Calculated properties

1. Ga5As2Sb3 (Imm2), (100) surface, 8.4 Å film: WC ionization potential 4.62 eV
2. rhombohedral PbSb₂Te₄ (R3̄m), nanosheet, 2-layer slab: r2SCAN+rVV10 ionization potential 4.92 eV
3. InCl (Cmcm), (100) surface, 6.4 Å film: r2SCAN meta-GGA ionization potential 5.37 eV
4. AlCl₃, neutral Cl vacancy in a sheet, calculated in a cell of 32 atoms: DFT-LDA ionization potential 5.10 eV
5. orthorhombic BAl₂P₂As(100) slab (Imm2), 9.2-Å-thick slab: DFT (PBE) ionization potential 5.46 eV
6. rhombohedral AgScS₂(112̄0) slab (R3m), 7.5-Å-thick slab: DFT (PBEsol) ionization potential 5.82 eV
7. orthorhombic InAl₂P₂As(100) slab (Imm2), 6.0-Å-thick slab: HSE06@PBE ionization potential 5.84 eV
8. BaCO3 (C2/m), (100) surface, 6.7 Å film: DFT (PBEsol) ionization potential 5.40 eV
9. tetragonal YSc₂InN₄(100) slab (I4̄m2), 4.6-Å-thick slab: RPBE ionization potential 3.14 eV
10. Ge3Si3P4As2 (Cm), sheet, 2 layers: DFT-LDA (remark: doubtful) ionization potential 5.15 eV
11. Ga2SeS (P63mc), sheet, 1 layer: DFT-LDA (remark: doubtful) ionization potential 5.85 eV
12. MoS₂, nanosheet: DFT (PBEsol) ionization potential 5.97 eV
13. rhombohedral Zn₅Se₂Te₃(112̄0) slab (R3m), 8.4-Å-thick slab: DFT (PBE) ionization potential 5.28 eV
14. monoclinic Hf₂TiS₆ (C2/m), nanosheet, 2-layer slab: rSCAN ionization potential 6.54 eV
15. wurtzite CdTe(112̄0) slab, 11.7-Å-thick slab: DFT (PBEsol) ionization potential 5.34 eV [experimental value: CdTe (F-43m): ionisation energy 5.8 eV]
16. hexagonal CaFCl(112̄0) slab (P6₃/mmc), 7.9-Å-thick slab: HSE06@PBE ionization potential 8.21 eV
17. Pb2SSe (R-3m), (11-20) surface, 8.5 Å film: DFT (PBEsol) ionization potential 4.66 eV
18. hexagonal WSeTe (P6₃mc), nanosheet, 2-layer slab: rev-vdW-DF2 (remark: doubtful) ionization potential 5.53 eV
19. monoclinic Mg₄Se₃Te(010) slab (Cm), 8.6-Å-thick slab: HSE06+D3(BJ) ionization potential 6.70 eV
20. PbSnBr₄, nanosheet: DFT (PBEsol) ionization potential 6.37 eV
21. CdZnTe2 (P3m1), (11-20) surface, 6.7 Å film: HSE06 hybrid DFT ionization potential 5.99 eV
22. monoclinic Sn₂SSe (P2₁/m), nanosheet, 2-layer slab: PBE0@PBE ionization potential 4.83 eV
23. orthorhombic Ga₃AsN₂(010) slab (Cmc2₁), 8.9-Å-thick slab: HSE03 ionization potential 5.59 eV
24. ilmenite-type LiNbO₃(0001) slab, 9.5-Å-thick slab: DFT (PBEsol) ionization potential 6.78 eV